acid hydrolysis of the Zr–O bond in the ZrO2 cluster model Zr(OH)3-OZr(OH)3 by aqueous H3O⁺, 1 further explicit water, etchant at 1 mol/L, hydrolysis
functional: r2SCAN-D4/SMD//B3LYP-D4
remark: this method missed its lab check; the change with temperature is unreliable; a structure keeps a stray imaginary mode; the metal has fewer neighbors than in many solids, so may react far more easily than its film; the metal may hold too few waters; with so few waters the barrier may be far off; ωB97M-V's barriers on metals are below measured ones; forms with a further bridge, which can be much lower, were left out
per-bond log10 TST rate (rate in s⁻¹) for 1 M etchant at T = 80 °C: 5.2
per-bond log10 TST rate (rate in s⁻¹) for 1 M etchant at T = 160 °C: 6.5

the aqueous cleavage of the Si-Si bond of SiF2-Si on an edge of a ten-atom cage cut from silicon and capped with H, as on a (100) face (a cluster model of silicon) by acid hydrolysis with H3O⁺, 3 further explicit waters, etchant at 1 mol/L, associative path
functional: LC-ωPBE-D3(BJ)/SMD//B3LYP-D4
remark: this method missed its lab check; the change with temperature is unreliable; rough, as its top isn't a saddle; probably too high, as the hydronium must stay beside the bond
per-bond log10 TST rate (rate in s⁻¹) for 1 M etchant at T = 80 °C: -11.8
per-bond log10 TST rate (rate in s⁻¹) for 1 M etchant at T = 160 °C: -9.3

the aqueous cleavage of the P-O bond of PO(OH)2-OSi(OH)3 (a cluster model of phosphosilicate glass) by HF, 3 further explicit waters, etchant at 1 mol/L, associative path
functional: ωB97M-V/C-PCM//B3LYP-D4
remark: this method missed its lab check; the change with temperature is unreliable
per-bond log10 TST rate (rate in s⁻¹) for 1 M etchant at T = 80 °C: -5.2

the aqueous cleavage of the Ga-P bond of Ga(OH)2(H2O)-PH2 (a cluster model of GaP) by HF, 3 further explicit waters, etchant at 1 mol/L, direct path with no adduct
functional: ωB97M-V/C-PCM//B3LYP-D4
remark: this method missed its lab check; the change with temperature is unreliable; the metal has fewer neighbors than in many solids, so may react far more easily than its film; the metal may hold too few waters; ωB97M-V's barriers on metals are below measured ones
per-bond log10 TST rate (rate in s⁻¹) for 1 M etchant at T = 80 °C: 0.3